Calculated properties

orthorhombic LaCuMg2S4 in Cmcm, positive charge carriers (holes) by HSE06 with spin–orbit coupling → peak thermoelectric power factor per relaxation time at 600 K 20 ×10¹⁰ W/(m K² s), peak thermoelectric power factor per relaxation time at 900 K 33 ×10¹⁰ W/(m K² s)
monoclinic Rb3CuO2 in P2_1/c, electron carriers by HSE06 with spin–orbit coupling → thermopower at 600 K for a doping level of 1e+21 cm⁻³ -40 μV K⁻¹
amorphous Sc0.9Nd0.1O1.5 on GaN by r2SCAN meta-GGA (remark: a learned potential made the glass) → insulator mass density ρ 4.100 g cm⁻³, optical permittivity of the dielectric 4.208
Co5Al in Cmmm by r2SCAN meta-GGA → lowest-energy plasmon 13.84 eV
monoclinic Ag4CdSi2S7 in Cc, positive charge carriers (holes) by r2SCAN with spin–orbit coupling → peak thermoelectric power factor per relaxation time at 900 K 11 ×10¹⁰ W/(m K² s)
tetragonal Hf3MnRu2 in P4/mmm by r2SCAN with spin–orbit coupling → magnetocrystalline anisotropy constant -0.59 MJ/m³, MCA energy -0.38 meV per magnetic atom
tetragonal Hf3Fe2Ru in P4/mmm by r2SCAN with spin–orbit coupling → magnetocrystalline anisotropy constant -1.37 MJ/m³, MCA energy -0.41 meV per magnetic atom
In2F3 in P-1 by r2SCAN shifted to the HSE06 gap → 589 nm refractive index 1.77
monoclinic dibarium germanate in P2_1/c, O-site Cl, Wyck. 4e, frac. coords 0.3 0.51 0.07, defect's lowest-energy growth limit by r2SCAN with HSE06 band edges → defect formation energy at mid-gap 1.68 eV
Fm-3m PbS(110) on I4/mmm Bi2O2Se(103) by r2SCAN+rVV10 with HSE06 band edges (remark: this method missed its lab check) → conduction-band edge of the film above that of the substrate 0.31 eV
orthorhombic GdAlO3 (110) covered by orthorhombic Mo2C (010) by r2SCAN+rVV10 → shortest nearest-neighbor distance across the interface 2.07 Å, potential step due to the interface dipole 1.30 eV
monoclinic Ca17Mg11Al in Cm by r2SCAN meta-GGA → Vzz(Al) 1.35 ×10²¹ V/m², η of the EFG at Al 0.07, Al NQCC (absolute value) 4.78 MHz, highest ν_NQR(Al) 1.43 MHz
Fr2CuF8 in I4/mmm by HSE06 hybrid DFT → calculated smallest direct gap 2.28 eV, calculated band gap with SOC 2.28 eV
rhombohedral silver indium disulfide in R-3m by GW (G0W0 from r2SCAN) → calculated smallest direct gap 0.93 eV, Z factor at the valence band edge 0.76, quasi-particle pole strength at the conduction band bottom 0.79, calculated band gap with SOC 0.93 eV, calculated minimum direct band gap with spin-orbit coupling 0.93 eV [experimental value: AgInS2 (chalcopyrite, I-42d): band gap 1.9 eV (298 K, low-temperature form); AgInS2 (phase not stated): band gap 1.9 eV]
trigonal Ba3Bi2MgO9 in P-3m1, positive charge carriers (holes) by HSE06 with spin–orbit coupling → thermopower at 300 K for a doping level of 1e+18 cm⁻³ 740 μV K⁻¹, thermopower at 300 K for a doping level of 1e+19 cm⁻³ 542 μV K⁻¹, thermopower at 300 K for a doping level of 1e+20 cm⁻³ 345 μV K⁻¹, thermopower at 300 K for a doping level of 1e+21 cm⁻³ 161 μV K⁻¹
tetragonal Ag2BeGeSe4 in I-4, Ge-site vacancy by HSE06 hybrid DFT → (+2/0) transition level above the valence band 0.51 eV, (+2/0) transition level below the conduction band 1.19 eV
cubic beryllium telluride in F-43m by r2SCAN meta-GGA (remark: signs depend on the cell's orientation) → electro-optic tensor element r41 0.08 pm/V
hexagonal Mg4RhIrSi2 in P-6m2 by r2SCAN meta-GGA → visible light transmittance of a 10 nm film 28 %
orthorhombic ordered Sr0.5Ca1.5Ge in Pmc2_1, Ge-site N, 2b position, fractional coordinates 0.5, 0.15, 0.28 by HSE06 hybrid DFT → (+1/0) donor level above the valence band 0.50 eV, (+1/0) donor level below the conduction band 0.32 eV
orthorhombic perovskite NaMgF3 (001)/cubic PbSe (110) heterojunction by r2SCAN+rVV10 with HSE06 band edges (remark: this method missed its lab check) → conduction-band edge of the film above that of the substrate 3.69 eV
cubic Ba4Sb6O19 in I23, Sb-site W, in the growth regime where the defect forms most readily by r2SCAN with HSE06 band edges (remark: further charges may be stable) → defect formation energy at mid-gap 0.98 eV
cubic Ba3Mg4Zn4 in I-43m by r2SCAN meta-GGA → average volume per atom 29.3 Å³/atom
VW2Al8 in C2/m by r2SCAN meta-GGA → elastic tensor component C15 -8.4 GPa
ordered Hf0.5Zr0.5O2 in P-1, Hf-site Al, in the growth regime where the defect forms most readily by r2SCAN with HSE06 band edges → formation energy E_f of the defect with charge +1 for a Fermi level at the top of the valence band 1.64 eV, formation energy E_f of the defect with charge 0 for a Fermi level at the top of the valence band 2.68 eV, formation energy E_f of the defect with charge -1 for a Fermi level at the top of the valence band 3.79 eV